Calculated properties

According to r2SCAN+U, TiMn3P6Te2O24 (space group R3, rhombohedral) has a mean electron mass of 12.00 m_e.

At the r2SCAN+rVV10 level, UTl2GeSe4 (space group P2/m, monoclinic) shows a mean electron mass of 6.10 m_e.

According to r2SCAN+U+rVV10, VTlCsCl6 (space group C2, monoclinic) has a mean electron mass of 8.10 m_e.

At the r2SCAN+rVV10 level, C12H8BrF3N2O3 (space group P-1, triclinic) shows a mean electron mass of 19.00 m_e.

At the r2SCAN level, NaTmS2O8 (space group P21/m, monoclinic) shows a mean electron mass of 2.30 m_e.

According to r2SCAN+U+rVV10, WTl2Br6 (space group I4/m, tetragonal) has a mean electron mass of 3.60 m_e.

According to r2SCAN+rVV10, HgN2F2 (space group C2/m, monoclinic) has a mean electron mass of 0.95 m_e.

At the r2SCAN+rVV10 level, SnInICl2 (space group P1, triclinic) shows a mean electron mass of 0.57 m_e.

At the r2SCAN level, C-type Sc2O3 shows a mean electron mass of 1.20 m_e.

At the r2SCAN level, HT-clinoenstatite MgSiO3 shows a mean electron mass of 0.45 m_e.

At the r2SCAN level, ScBi2Na3S6 (space group C2/m, monoclinic) shows a mean electron mass of 0.59 m_e.

According to r2SCAN+rVV10, InMgYSe3 (space group Cmcm, orthorhombic) has a mean electron mass of 0.59 m_e.

At the r2SCAN+rVV10 level, AcMgPbI (space group R-3m) shows a mean electron mass of 0.49 m_e.

At the r2SCAN level, NaAl(SeO4)2 (space group C2/m) shows a mean electron mass of 0.59 m_e.

At the r2SCAN+rVV10 level, C8H4O8Pb2 (space group P-1, triclinic) shows a mean electron mass of 2.20 m_e.

At the r2SCAN+U+rVV10 level, CrIn3Na3Br8 (space group C2/m, monoclinic) shows a mean electron mass of 3.10 m_e.